{"formula": "conversion of [TiO(H2O)5]²⁺ to [Ti(C2H4NO2)(OH)(H2O)3]²⁺ in water with uptake of one C2H5NO2 and loss of 2 H2O", "case": "ligand, in any protonation state: acetohydroxamate", "xc": "LC-ωPBE-D3(BJ)/SMD//B3LYP-D4 with no outer waters", "remark": "not checked against measurements, and ωB97M-V/SMD's mean absolute error on binding constants is 9.3 log units", "log10 of the equilibrium constant at 25 °C": 3.3}
{"formula": "decomposition of chemisorbed or physisorbed SiICH2CHCH2 to surface-bound SiCH2CHCH2 and I on Co/Si-terminated CoSi2(110)", "xc": "RPBE//rev-vdW-DF2", "remark": "the surface itself rearranges", "activation barrier from the adsorbed reactant [eV]": 0.83}
{"formula": "Rh", "sg": "Fm-3m", "case": "free-standing 1.21 nm thick (110) film, 9 atomic layers, with 9.8 H atoms/nm² adsorbed in an ordered layer on the top face", "xc": "PBEsol on rescaled r2SCAN geometries", "remark": "this method missed its lab check on elements' work functions", "work function (mean of the top and bottom faces) [eV]": 5.16}
{"formula": "gaseous LuBr3", "case": "name: lutetium tribromide", "xc": "binary-encounter-Bethe (BEB) theory on G0W0 levels//ωB97X-D3(BJ)", "remark": "not checked against measurements", "total electron-impact ionization cross section at 12 eV [Å²]": 0.694, "total electron-impact ionization cross section at 15 eV [Å²]": 3.79, "total electron-impact ionization cross section at 20 eV [Å²]": 7.98, "total electron-impact ionization cross section at 30 eV [Å²]": 12.9, "total electron-impact ionization cross section at 50 eV [Å²]": 16.3, "total electron-impact ionization cross section at 70 eV [Å²]": 16.6}